Simulation summary

| Formula | Symmetry | System | Theory | Computed energy gap [eV] | measured |
|---|---|---|---|---|---|
| PbMoO4 | I41/a | at 16 GPa | HSE | 2.80 | - |
| Cu2SbSn | P-6m2 | - | HSE | 0.00 | - |
| Co2Pt | Cmcm | +−+− spin arrangement | r²SCAN | 0.00 | - |
| Ge5Se3Sn2Te4 | Cm | +3% biaxial (100) strain at constant perpendicular cell length | vdW-DF-cx | 0.28 | - |
| LuPb | I41/amd | on the lattice of UPb | rMS-RPBEl | 0.00 | - |
| Ag2BaCu2EuGe4 | C222 | uniaxially strained by +2% along [001], zero transverse strain | HISS | 0.00 | - |
| Ba2Na2SeTe2 | C2/m | - | r²SCAN | 2.45 | - |
| Cr3Ir13 | Amm2 | - | PBEsol+DMFT | 0.00 | - |
| In2O4Sr3Te2 | R-3m | at 1.5 GPa | HSE12 | 0.00 | - |
| Mg2Hg3Se4Te | Imm2 | - | AK13 | 0.88 | - |
| Ag6AsPS6 | R3 | - | HSE06@PBE | 1.80 | - |
| Au6InSb | I4/mmm | - | r²SCAN | 0.00 | - |
| NO2PbTa | Imma | - | BLYP | 0.87 | - |
| Pd5Zn3 | Cmmm | - | HSE | 0.00 | - |
| Ca2La2CuAgO8 | Amm2 | - | PBEsol+DMFT | 0.65 | - |
| Pb5S2Se2Te | C2/m | -1.5% [010] uniaxial strain | HSE | 0.78 | - |
| C10H6S2 | P-1 | at 1 GPa | HSE06+D3(BJ) | 3.02 | - |
| MoH3F3 | R3m | at 8 GPa | evGW0@r2SCAN | 5.43 | - |
| Ag3Au8 | C2/m | (001) in-plane biaxial strain of +3% | LDA | 0.00 | - |
| NO2 | P-1 | - | HSE06+D3 | 4.29 | - |
| Fe8PdPt3 | P2/m | - | HSE | 0.00 | - |
| Al4Ni2PtTa | R3m | - | HSE | 0.00 | - |
| alpha-C3Mg2 | - | (001) in-plane biaxial strain of +2% | HSE | 2.22 | - |
| tongbaite (C2Cr3) | - | at 4.5 GPa | rev-vdW-DF2 | 0.00 | C2Cr3 (Pnma) at ambient pressure: band gap = 0 eV (metallic, no gap) |